First-principles data

formula; space group; theory; volume per atom [Å³ per atom]
intermetallic Nb2NiOs5; Pmmn, no. 59; DFT (r2SCAN); 14.5